{"compound": "ScGaAl2N4", "space_group": "P4mm", "method": "PBEsol", "remark": "doubtful", "one-third of the trace of the high-frequency dielectric tensor": 9.320, "n_avg (long-wavelength limit, mean over directions)": 3.053}